Computed values

At the r2SCAN+U level, CoSc2TiO6 (R3) shows a ratio of bulk modulus to shear modulus of 2.39, a longitudinal sound velocity v_L of 7.98 km/s, a S-wave velocity V_S of 4.14 km/s, an average sound velocity of 4.63 km/s, a Debye temperature of 620 K and a lower limit of lattice thermal conductivity of 1.8 W/mK.